Within DFT (r2SCAN), Nb2Cu3O8 (P-1, #2) (remark: not the ground state) is found to have a Debye temperature (elastic) of 454.9 K.

Within DFT (r2SCAN), Fe2Mg (10-10) (P6_3/mmc, #194) (t_film = 4.1 Å) is found to have an electron work function of 3.87 eV.